Computed values

Formula  Symmetry  Method  Size of the Ga NMR quadrupolar coupling C_Q [MHz]  Frequency of the uppermost Ga NQR line [MHz]
Ca2Ag3GaSn4  P-4m2  r²SCAN  13.6  6.82